Simulation summary

rev-vdW-DF2 run on η′-Cu₆Sn₅ finished: elastic constant C33 = 129 GPa, elastic constant C44 = 30.1 GPa, elastic constant C66 = 35.7 GPa
PBE0 run on Be₃Al₂Si₆O₁₈ in P6/mcc, no. 192 finished: compression modulus = 186 GPa [experiment: bulk modulus 176 GPa (beryl, single crystal, 298 K, adiabatic)]
r²SCAN+D4 run on layered LiVO₂ finished: speed of sound for longitudinal waves = 7.65 km s⁻¹, transverse sound velocity = 4.52 km s⁻¹, θD = 719 K
PET-OMat (a learned potential that was trained on PBE), at its own relaxed structure and not DFT's run on anti-CdCl2-type Y₂C finished: E_form = -0.31 eV atom⁻¹